Simulation summary

With r2SCAN meta-GGA, we obtain for Ga on Ti's site in amorphous TiB2 (mean over sites) (remark: not checked against measurements; a learned potential made the glass; some hops end in hardly any well; sites were chosen for an easy hop of the host's atom) an E<sub>m</sub> into a neighbouring V_Ti of 0.78 eV.
With RPBE on r2SCAN geometries, we obtain for an K atom occupying an Ti site in amorphous Ti<sub>38</sub>B<sub>25</sub>N<sub>37</sub> (sample mean, one value per site) (remark: not checked against measurements; a learned potential made the glass; only 1 site gave a value; sites were chosen for an easy hop of the host's atom) an E<sub>m</sub> into a neighbouring V_Ti of 0.18 eV.
With PBEsol on r2SCAN geometries, we obtain for an Pd atom occupying an Ti site in amorphous Ti<sub>42</sub>Si<sub>8</sub>N<sub>50</sub> (sample mean, one value per site) (remark: not checked against measurements; a learned potential made the glass; sites were chosen for an easy hop of the host's atom) an E<sub>m</sub> into a neighbouring V_Ti of 0.43 eV.
With PBEsol on r2SCAN geometries, we obtain for Re on Ti's site in amorphous Ti47N33O20 (mean over sites) (remark: not checked against measurements; a learned potential made the glass; the electronic state varies in some hops; sites were chosen for an easy hop of the host's atom) an E<sub>m</sub> into a neighbouring V_Ti of 1.81 eV and an excess activation energy of vacancy-mediated hopping over Ti's own (hop barrier difference less vacancy binding) of 0.80 eV.
With RPBE on r2SCAN geometries, we obtain for an Mg atom occupying an Ti site in amorphous Ti<sub>47</sub>N<sub>33</sub>O<sub>20</sub> (sample mean, one value per site) (remark: not checked against measurements; a learned potential made the glass; some hops end in hardly any well; sites were chosen for an easy hop of the host's atom) an E<sub>m</sub> into a neighbouring V_Ti of 0.27 eV.